alpha-aluminum(III) oxide, Y replacing Al (YAl), charge +1, spin 1/2, about C1 symmetry, nucleus: Al with 6 O at 1.84 to 1.96 Å, 1.94 Å from the atom with the most spin / DD-PBE0 on HSE06 geometries (remark: the isotropic part lacks core polarization) / isotropic ²⁷Al HFCC -16.1 MHz / ²⁷Al dipolar hyperfine coupling b (A∥ = a_iso + 2b) 1.75 MHz